DFT results

Formula; Symmetry; Method; Result
monoclinic intermetallic IrPt2Ga8; C2/m, no. 12; r2SCAN; "shortest Ir–Ga distance 2.50 Å; shortest Pt–Ga distance 2.53 Å; NN Ga–Ga separation 2.54 Å"
Zr4AuInC2; P-6m2; r2SCAN; "shortest Zr–C distance 2.30 Å; shortest Zr–Au distance 2.97 Å; shortest Zr–In distance 3.17 Å"
rhombohedral As8Te3; R-3m, no. 166; r²SCAN+rVV10; "NN As–As separation 2.56 Å; shortest As–Te distance 2.78 Å"
BaAu2Sn2; I4/mmm; r2SCAN; "NN Au–Au separation 2.79 Å; shortest Au–Sn distance 2.83 Å; shortest Ba–Au distance 3.64 Å"
monoclinic cesium rubidium actinium chloride Cs2RbAcCl6; C2/m, no. 12; r²SCAN+rVV10; "shortest Ac–Cl distance 2.86 Å; shortest Rb–Cl distance 3.17 Å; shortest Cs–Cl distance 3.44 Å"
monoclinic intermetallic V8Mn2Fe; C2/m, no. 12; r2SCAN; "shortest V–Mn distance 2.50 Å; NN V–V separation 2.50 Å; shortest V–Fe distance 2.52 Å"
monoclinic C10H8N2; P21/c, no. 14; r²SCAN+rVV10; "shortest C–H distance 1.08 Å; shortest C–N distance 1.17 Å; NN C–C separation 1.39 Å"
monoclinic cesium thallium zinc chloride CsTlZnCl4; P21/m, no. 11; r²SCAN+rVV10; "shortest Zn–Cl distance 2.24 Å; shortest Tl–Cl distance 3.14 Å; shortest Cs–Cl distance 3.40 Å"
tetragonal Hg2SeS; P-4m2, no. 115; r²SCAN+rVV10; "shortest Hg–S distance 2.56 Å; shortest Hg–Se distance 2.65 Å"
orthorhombic intermetallic DyNiGa; Pnma, no. 62; r2SCAN; "shortest Ni–Ga distance 2.48 Å; shortest Dy–Ni distance 2.80 Å"
CsNp2O7; P2/m; r2SCAN; "shortest Np–O distance 1.80 Å; shortest Cs–O distance 3.15 Å"
monoclinic intermetallic ScPd6Zn3; P21/m, no. 11; r2SCAN; "shortest Pd–Zn distance 2.55 Å; shortest Sc–Pd distance 2.68 Å"
orthorhombic intermetallic Sc6MgPd5; Immm, no. 71; r2SCAN; "shortest Sc–Pd distance 2.79 Å; shortest Sc–Mg distance 2.94 Å"
C10H11ClN2O2S; P-1; r²SCAN+rVV10; shortest C–Cl distance 1.74 Å
tetragonal intermetallic La2YAl2; P4/mbm, no. 127; r2SCAN; "NN Al–Al separation 2.67 Å; shortest Y–Al distance 3.21 Å; shortest La–Al distance 3.35 Å"
hexagonal rhenium boride Re7B3; P63mc, no. 186; r2SCAN; shortest Re–B distance 2.19 Å
tetragonal intermetallic CaLa2Cu; P4/mmm, no. 123; r2SCAN; "shortest La–Cu distance 3.10 Å; NN Ca–Ca separation 3.76 Å"
tetragonal Cu3BSe4; I-42m, no. 121; r2SCAN; "shortest B–Se distance 2.07 Å; shortest Cu–Se distance 2.37 Å"
tetragonal strontium rhodium silicide SrRhSi; P4/nmm, no. 129; r²SCAN+rVV10; "shortest Rh–Si distance 2.37 Å; shortest Sr–Si distance 3.24 Å"
Rh2CuSi; P4/mmm; r2SCAN; "shortest Rh–Si distance 2.46 Å; shortest Rh–Cu distance 2.62 Å"
tetragonal hafnium palladium germanide Hf2Pd2Ge; P4/mbm, no. 127; r2SCAN; "shortest Hf–Pd distance 2.66 Å; shortest Pd–Ge distance 2.82 Å"
tetragonal intermetallic VNiPt6; P4/mmm, no. 123; r2SCAN; "NN Pt–Pt separation 2.72 Å; shortest V–Pt distance 2.72 Å; shortest Ni–Pt distance 2.74 Å"
monoclinic Cs2Hg(NO3)2; C2/m, no. 12; r2SCAN; "shortest N–O distance 1.25 Å; shortest Cs–O distance 3.15 Å; shortest Hg–O distance 3.22 Å"
orthorhombic intermetallic LaMgIn2; Cmcm, no. 63; r2SCAN; "NN In–In separation 2.92 Å; shortest Mg–In distance 3.02 Å; shortest La–In distance 3.34 Å"